Simulation summary

According to r²SCAN, Sr2NiAu3Sn4 in P-4m2 has a cell volume per atom of 24.2 Å^3/atom. According to r²SCAN, ScZr₂Pd₉ in P4/mmm has an imaginary dielectric function ε2 (interband only) at 3 eV of 18 and an imaginary dielectric function ε2 (interband only) at 5 eV of 8.1. At the r²SCAN level, Hf₂Cu₄ZnAl in P3̄m1 shows an enthalpy of formation of -0.29 eV/atom. At the r²SCAN level, Cu3GeS4 in I-42m shows a S quadrupolar coupling constant CQ (absolute value) of 20.7 MHz and a highest pure quadrupole resonance frequency of sulfur of 10.3 MHz. At the r²SCAN level, Ba2SrRhO6 in C2/m shows a cell volume per atom of 15.5 Å^3/atom. At the r²SCAN level, ZnGa₃Al₁₂ in P4/mmm shows a cell volume per atom of 16.0 Å^3/atom. According to r2SCAN+rVV10, K₃Y₃PuS₈ in R3̄m has a magnetic moment at the Pu site of 4.00 μB. At the r²SCAN level, Hf2CoCuSn2 in P3m1 shows a worst-axis resistivity scaling figure of merit ρ0 × λ of 270 ×10⁻¹⁶ Ω m².